Q: What does GGA-PBEsol give for Ta2W (Fmmm)?
A: The near-Fermi-level density of states (DOS, window half-width ≈ 0.2 eV) is 0.911 states/eV per atom and the mean Fermi speed is 5.685 10⁵ m/s.

Task: estimate the GGA-PBEsol result for Bi substituting for S (next to 1 Cd and 3 Zn) in Cd3Zn2S3Se2 (Cm) (1 in 9) (remark: doubtful: the moment doesn't fit the electron count, so bands are partly filled on this k-mesh).
Answer: theoretical electronic gap between occupied and empty levels 0.000 eV and theoretical maximum gap around the Fermi energy 0.250 eV

Task: estimate the PBEsol+D3(BJ) result for a (10-10) film of GaSb (about 11 Å thick, with P for the outermost Sb).
Answer: theoretical minimum vertical band gap 0.432 eV

Task: estimate the r²SCAN result for PtCoO2 delafossite (11-20) (film 7.0 angstroms in thickness).
Answer: near-Fermi-level density of states (DOS, window half-width ≈ 0.2 eV) 0.307 states/eV per atom, spin polarization near EF 58.02 % and largest atomic spin magnetic moment 2.235 μ_B

Task: estimate the GGA-PBE result for MoAu5 (P-3m1).
Answer: formation enthalpy 0.28 eV per atom

Q: What does GGA-PBE give for a (110)-oriented film of Sc2PtZn (approximately 9 Å thick, with Mg on the outermost Sc sites)?
A: The workfunction is 3.47 eV.

Q: What does GGA-PBEsol give for the Zr_{Hf} defect (10-fold site) in a sheet of Hf2Te3S3 (doped with 8.33% zirconium, biaxially strained in-plane by +1%) (remark: doubtful)?
A: The workfunction is 4.91 eV.

Task: estimate the GGA-PBEsol result for the (101) surface of RbFe2Bi2 (I4/mmm) (3.5 Å film).
Answer: surface formation energy 0.64 J/m²

Task: estimate the PET-OMat-S (machine-learned potential) result for Sn5GeSi2 (I-42m).
Answer: polycrystalline longitudinal sound velocity 4.079 km/s, polycrystalline shear wave velocity 2.406 km/s and Debye temperature ΘD from the average sound velocity 253.9 K

Task: estimate the r²SCAN result for monoclinic Zr2SiGe (0 1 0) (P21/m, monoclinic) (film 5.8 angstroms in thickness) (remark: doubtful: it includes the strain energy of another functional's geometry).
Answer: surface formation energy 1.69 J/m²

Task: estimate the r²SCAN result for Al6PSb3As2 (Pm).
Answer: theoretical bandgap energy 1.01 eV

Q: What does LAK give for the Pb_{In} defect in cubic Al3InN4 (Pm-3m, cubic) (site fraction 1/4) (remark: doubtful: it includes the strain energy of another functional's geometry)?
A: The substitutional energy is 5.61 eV.

Task: estimate the GGA-PBE result for orthorhombic TiRe (0 1 0) (Cmmm, orthorhombic) (film 18.2 angstroms in thickness).
Answer: mean distance to the closest neighbouring atom 2.652 Å, slab thickness d between the centres of the outermost atoms 16.14 Å and minimum nearest-neighbour distance 2.625 Å

Task: estimate the GGA-PBEsol result for orthorhombic Y4InN5 (0 1 0) (Immm, orthorhombic) (film 9.7 angstroms in thickness).
Answer: electron affinity (EA) 2.81 eV

Task: estimate the GGA-PBE result for the (001) surface of MnP-type PdSi (Pnma) (12.2 Å film).
Answer: near-Fermi-level density of states (DOS, window half-width ≈ 0.2 eV) 0.403 states/eV per atom

Task: estimate the GGA-PBEsol result for the (1 0 0) surface plane of orthorhombic silver copper sulfide (AgCuS) (Cmcm, orthorhombic) (film 7.8 angstroms in thickness).
Answer: electron affinity (EA) 4.08 eV

Task: estimate the PBEsol+D3(BJ) result for a sheet of Sb4Se3S3 (P2/m) (1 layer) (remark: doubtful: it includes the strain energy of another functional's geometry).
Answer: formation enthalpy -0.21 eV per atom

Q: What does DFT-LDA give for orthorhombic yttrium chromite (YCrO3) (Pnma, orthorhombic) (remark: not the ground state)?
A: The total magnetic moment per atom is 0.60 μB per atom.

Task: estimate the r²SCAN+rVV10 result for the v_{Ga}^0 defect (site 4 of 4) in trigonal Ga4SbAs3 (P3m1, trigonal) (32 atoms per supercell) (remark: doubtful).
Answer: cell spin magnetic moment 0.038 μ_B and largest atomic spin magnetic moment 0.006 μ_B

Task: estimate the SevenNet-0 (machine-learned potential) result for the Sb_{Sn} defect in orthorhombic CFTS (Cu2FeSnS4) (Fmm2, orthorhombic) (site fraction 1/4).
Answer: substitutional energy 0.68 eV

Q: What does GGA-PBEsol give for tetragonal LaBiOSe2 (1 0 0) (P4/nmm, tetragonal) (film 8.2 angstroms in thickness)?
A: The electron affinity (EA) is 4.23 eV.

Q: What does r²SCAN give for Al substituting for Si in GeSiO4 (C2) (12.5% Al)?
A: The a-axis lattice constant is 8.944 Å, the cell length b is 5.061 Å, the c-axis lattice parameter is 8.431 Å, the average bond length at the dopant site (4 nearest neighbors) is 1.732 Å and the atomic volume change ΔΩ/Ω0 is 1.639 %.

Task: estimate the SevenNet-l3i5 (machine-learned potential) result for orthorhombic CrCS (Pmn21, orthorhombic) (remark: doubtful: it relaxed to a cell whose proportions differ from the given one's by over 8%).
Answer: formation enthalpy 0.18 eV per atom

Task: estimate the GGA-PBE result for the v_{Hf}^0 defect in tetragonal dihafnium silicide (Hf2Si) (I4/mcm, tetragonal) (24-atom host supercell, Si-rich regime) (remark: doubtful: it includes the strain energy of another functional's geometry).
Answer: formation energy E_f 3.09 eV

Task: estimate the DFT-LDA result for the v_{Sn}^0 defect (site 1 of 2) in monoclinic Sn3GeSe8 (C2/m, monoclinic) (24 atoms per supercell).
Answer: near-Fermi-level density of states (DOS, window half-width ≈ 0.4 eV) 0.279 states/eV per atom

Task: estimate the GGA-PBE result for GeSn3PO7 (P1) (close pair).
Answer: shortest P–P distance 2.203 Å

Task: estimate the GGA-PBEsol result for TaAs2 (C2/m).
Answer: formation enthalpy -0.52 eV per atom

Task: estimate the HSE06+D3(BJ) result for the (001) surface of CsI (Fm-3m) (11.7 Å film).
Answer: ionisation energy 6.12 eV
In experiments on CsI (Pm-3m), the ionisation energy is 6.4 eV (photoemission threshold).

Task: estimate the r²SCAN+rVV10 result for the v_{W}^0 defect (site 1 of 4) in trigonal W4Se7Te (P3m1, trigonal) (36 atoms per supercell) (remark: doubtful).
Answer: cell spin magnetic moment 0.319 μ_B and largest atomic spin magnetic moment 0.095 μ_B

Q: What does GGA-PBE give for the (100) surface of MgZnO2 (Pmn21) (6.6 Å film)?
A: The ionisation energy is 5.78 eV.

Task: estimate the HSE result for the Al_{Mg} defect in zinc-blende magnesium selenide (3.7% Al doping).
Answer: theoretical maximum gap around the Fermi energy 3.248 eV, theoretical electronic gap between occupied and empty levels 0.000 eV, cell spin magnetic moment 1 μ_B and largest atomic spin magnetic moment 0.058 μ_B
Measurements on undoped MgSe (zincblende, F-43m) find a band gap of 4.0 eV.

Q: What does r²SCAN give for the v_{Pb}^0 defect in rhombohedral PbCdSeTe (R3m, rhombohedral) (28-atom supercell, elemental reference states)?
A: The formation energy E_f is 1.96 eV.